With LDA, we obtain for CsCl-type CoGa (remark: doubtful: the average over energy may be far from the value at the Fermi level itself, and can even change the other way) a density of states within about 0.2 eV of the Fermi level of 0.677 states/eV per atom and a mean Fermi velocity of 2.748 10⁵ m/s.

With r²SCAN, we obtain for tetragonal TaAu3 (space group P4/mmm, #123) a lattice constant a of 2.933 Å, a lattice constant c of 8.113 Å, a density of 18.37 g/cm³, a mean distance to the nearest neighbour of 2.876 Å and a shortest distance from Au to another atom of 2.857 Å.

With MGGAC, we obtain for Ru3Cu2Ag (space group P3m1) (on the lattice of Ru3Ir2Ag) a net moment of 0.36 μB per atom.

With r²SCAN, we obtain for tetragonal Lu4Ir2AgAuC2 (space group I4/mmm, #139) (+1.12% shear, axes [100] and [001]) a mean distance to the nearest neighbour of 2.353 Å, a shortest distance from Ag to its first shell of neighbours of 3.080 Å and a longest distance from Ag to its first shell of neighbours of 3.428 Å.

Calculations on Rh3Ir (space group Pm-3m) with LDA yield an energy of formation of -0.01 eV per atom.

With r²SCAN, we obtain for trigonal CaPbSO6 (space group P312, #149) a volume of 12.4 Å³ per atom.

Calculations on monoclinic nickel trialuminide (space group C2/m, #12) (under uniaxial strain of +2% in the [100] direction, other dimensions fixed) with PET-OMAD-S (machine-learned potential) yield an energy relative to the unstrained cell of 2.235 meV/atom and a uniaxial stress, positive in tension of 2.484 GPa.

With HSE06, we obtain for monoclinic AuCdAlTe3 (space group Cm, #8) an energy of formation of -0.45 eV per atom.

With WC, we obtain for HfZrBi (space group I4/mmm) a density of states within about 0.2 eV of the Fermi level of 0.803 states/eV per atom.

With r²SCAN, we obtain for RhPt5 (space group Cmmm) (+3% biaxial strain in the (010) plane, other dimensions held) a mean distance to the nearest neighbour of 2.797 Å, a shortest distance from Pt to its first shell of neighbours of 2.797 Å and a longest distance from Pt to its first shell of neighbours of 2.852 Å.

Calculations on TaWMo2As4 (space group Pmm2) with PBEsol yield an elastic Debye temperature of 419.8 K.

With PBEsol, we obtain for monoclinic RbSiH2 (space group C2, #5) (ε_biax = -1% in the (100) plane) a volume of 22.9 Å³ per atom.

With LAK, we obtain for tetragonal SrZn2AlGe (space group I4mm, #107) a density of states within about 0.2 eV of the Fermi level of 0.228 states/eV per atom.

Calculations on hexagonal Cu3Al5 (space group P-6m2, #187) (constrained to the Ag3Al5 lattice) with optB86b-vdW yield a density of states within about 0.2 eV of the Fermi level of 0.355 states/eV per atom.

Calculations on Zn4SSeTe2 (space group P3m1) with r²SCAN (remark: without LO-TO splitting) yield a top optical phonon of 306 cm⁻¹.

With r²SCAN, we obtain for Cs6H4IBr (space group C2/m) an energy of formation of -0.82 eV per atom.

With HSE06, we obtain for rhombohedral LaCo2Al (space group R-3m, #166) an energy of formation of -0.28 eV per atom.

With MACE-MPA-0 (machine-learned potential), we obtain for tetragonal HfV2N (space group P4/nmm, #129) (remark: without LO-TO splitting) a top optical phonon of 513 cm⁻¹.

With DD-r2SCANH, we obtain for tetragonal Ba4SbTe2Br (space group I4/mmm, #139) a calculated band gap of 1.67 eV.

Calculations on orthorhombic Na2Pd3O4 (space group Immm, #71) (-1% uniaxial strain parallel to [001]) with r²SCAN yield a lowest optical phonon at the zone centre (negative if imaginary) of 78.41 cm⁻¹.

Calculations on AgBS2 (space group P21) with PBEsol yield a bulk modulus of 45 GPa.

With HSE06, we obtain for monoclinic Mg2Pd3Sn (space group C2/m, #12) a density of states within about 0.4 eV of the Fermi level of 0.289 states/eV per atom.

Calculations on tetragonal InAl2BN4 (space group P-42m, #111) (ε_biax = +2% in the (001) plane) with optB88-vdW yield a volume of 10.6 Å³ per atom.

Calculations on monoclinic InAlO3 (space group P2_1/m, #11) with LDA yield a bulk modulus of 151 GPa.

Calculations on rhombohedral ordered Sn1.5Ge1.5C2 (space group R3m, #160) with HSE06 yield an energy of formation of 0.97 eV per atom.

Calculations on zinc-blende gallium(III) arsenide (space group F-43m, #216) (+2.4% uniaxial strain parallel to [111]) with MS2 yield an energy relative to the unstrained cell of 5.500 meV/atom and a uniaxial stress, positive in tension of 3.177 GPa.

Calculations on orthorhombic Ga2In5P7 (space group Imm2, #44) with PET-OMat-S (machine-learned potential) yield a volume of 24.8 Å³ per atom.

With HSE06, we obtain for monoclinic Ta6C5 (space group C2/m, #12) (ε_biax = +1% in the (001) plane) a calculated band gap of 0.00 eV.

Calculations on tetragonal MgPbC4N4S4 (space group I-4, #82) with TM yield a hole mass (harmonic mean over directions) of 1.454 m_e.

With PET-MAD-S 1.6 (machine-learned potential), we obtain for C40 tungsten disilicide a lowest optical phonon at the zone centre (negative if imaginary) of 152.6 cm⁻¹.

Calculations on TlTaF6 (space group Fm-3m) with LDA yield a static permittivity of 5.6.

Calculations on NaHgBiS4 (space group I-4) with PBEsol yield a hole mass (harmonic mean over directions) of 0.815 m_e, a shear modulus (Hill average) of 1.84 GPa, a Young's modulus (Hill average) of 5.26 GPa, an elastic constant C11 of 17.98 GPa and an elastic constant C12 of 10.26 GPa.